Computed values

Ag4Au5Zn4 (I4/m, No. 87)
functional: PBEsol
lowest optical-branch frequency at the BZ center (negative for an imaginary mode): 42.88 cm-1